Simulation summary

| Formula | Symmetry | System | Theory | Remark | Result |
|---|---|---|---|---|---|
| Sr$_{4}$Ca$_{2}$Pb$_{2}$NF | I4/mmm | start: HSE06 | G0W0 from HSE06 with spin-orbit coupling | - | margin of the class by G0W0 0.03 eV; inversion energy by G0W0 (negative if inverted) -0.03 eV; lasting inversion energy by G0W0 -0.03 eV |
| PtHf$_{2}$S$_{5}$ | P1 | - | r2SCAN+rVV10 | - | net moment 0.00 μB/atom |
| AgCuFe2Se4 | I-4 | - | HSE | - | calculated band gap 1.38 eV |
| LuCo2Zn4 | I4/mmm | - | r²SCAN | - | largest atomic moment 1.75 μB; magnetisation 0.00 T; size of the spin polarisation at Fermi level 0.00 %; lead of parallel spins over the best other order -19 meV per magnetic atom |
| Mn$_{2}$W$_{2}$O$_{9}$ | Pmmn | - | r²SCAN | - | largest atomic moment 3.08 μB; magnetisation 0.00 T; lead of parallel spins over the best other order -16 meV per magnetic atom |
| Li$_{4}$Mn$_{3}$V(PO$_{4}$)$_{4}$ | Pm | - | r2SCAN+U | - | volume 10.7 Å³/atom |
| In2CrO3 | P-3 | - | r2SCAN+U | the magnetic order is undecided | largest atomic moment 2.48 μB; magnetisation 0.41 T; size of the spin polarisation at Fermi level 7 %; lead of parallel spins over the best other order 0.0 meV per magnetic atom |
| LiMn$_{2}$N$_{3}$ | R-3m | - | r²SCAN | - | volume 10.1 Å³/atom |
| Ga$_{2}$GeSi$_{2}$Te$_{3}$ | P-3m1 | - | HSE | - | calculated least direct gap 0.89 eV; calculated band gap with spin-orbit coupling 0.38 eV |
| Ta$_{2}$SiO$_{7}$ | P2$_{1}$ | - | r2SCAN+rVV10 | - | density 6.32 g/cm³; energy above competing phases 24 meV/atom; cohesive energy 7.23 eV/atom |
| Fe$_{3}$Co$_{3}$Ga$_{2}$ | Pmmm | - | r²SCAN | - | net moment 1.51 μB/atom |
| half-Heusler ZrNiGe | - | - | HSE | - | calculated least direct gap 1.42 eV |
| V$_{5}$WO$_{15}$ | Cm | - | SCAN | the magnetic order is undecided | largest atomic moment 0.29 μB; magnetisation 0.04 T; size of the spin polarisation at Fermi level 100 %; lead of parallel spins over the best other order 0.0 meV per magnetic atom |
| Li$_{4}$TeO$_{5}$ | I4/m | - | r²SCAN | - | bulk modulus 69 GPa |
| Sr$_{4}$Y$_{4}$Mn$_{2}$Fe$_{3}$Zr$_{3}$O$_{24}$ | Cc | - | r²SCAN | - | energy of formation -3.05 eV/atom |
| Zn$_{3}$InGaN$_{4}$ | C2 | - | r²SCAN | - | net moment 0.00 μB/atom |
| Mg$_{3}$Co$_{2}$Ru | P-3m1 | - | r²SCAN | - | largest atomic moment 1.85 μB; magnetisation 0.00 T; size of the spin polarisation at Fermi level 0.00 %; lead of parallel spins over the best other order -7 meV per magnetic atom |
| La$_{2}$MgNiO$_{5}$ | P2$_{1}$/m | - | r2SCAN+U | - | largest atomic moment 1.66 μB; magnetisation 0.00 T; lead of parallel spins over the best other order -79 meV per magnetic atom |
| CaCoSi | P4/nmm | - | r²SCAN | - | density 3.86 g/cm³; energy above competing phases 8 meV/atom; cohesive energy 4.30 eV/atom; states at Fermi level 0.43 per eV per atom |
| TiW$_{2}$Al | Fm-3m | (1 1 0) slab | r²SCAN | perhaps lowered by a distortion | surface energy 1.93 J/m2 |
| CoPdGa$_{2}$ | Fm-3m | - | r²SCAN | - | calculated band gap 0.00 eV |
| Cs$_{2}$BaFe$_{12}$O$_{20}$ | Fm-3 | - | r2SCAN+U | - | volume 16.0 Å³/atom |
| Pt$_{2}$TiSiS$_{6}$ | P6$_{3}$/mmc | - | r2SCAN+rVV10 | the magnetic order is undecided | largest atomic moment 0.12 μB; magnetisation 0.03 T; size of the spin polarisation at Fermi level 6 %; lead of parallel spins over the best other order 2 meV per magnetic atom |
| NaZnBi | P4/nmm | temperature: 750, phases: both | r²SCAN | - | volume of the crystal at 750 K, by ab initio dynamics 28.14 Å³ per atom |
| Mn$_{3}$Be | Fm-3m | - | r²SCAN | - | shear modulus 60 GPa; Young's modulus 147 GPa |
| Pt$_{2}$NiIn | Cmcm | - | r²SCAN | - | net moment 0.00 μB/atom |
| SnNbF$_{6}$ | C2/m | - | r2SCAN+rVV10 | - | calculated least direct gap 1.39 eV |
| Ge3As2Se3 | R-3m | no spin | r2SCAN+rVV10 | - | volume 23.1 Å³/atom |
| NaCaHf2Ta4O12 | Pmmm | - | r2SCANh | - | calculated band gap 0.88 eV |
| SiSe$_{3}$ | P2$_{1}$/c | - | r2SCAN+rVV10 | - | volume 29.2 Å³/atom |
| YMo$_{2}$N$_{3}$ | P6$_{3}$/mcm | - | r²SCAN | - | density 8.08 g/cm³; energy above competing phases 229 meV/atom; cohesive energy 5.79 eV/atom; states at Fermi level 0.03 per eV per atom |
| Co4PdS5 | P42/mmc | - | r²SCAN | - | calculated least direct gap 0.63 eV |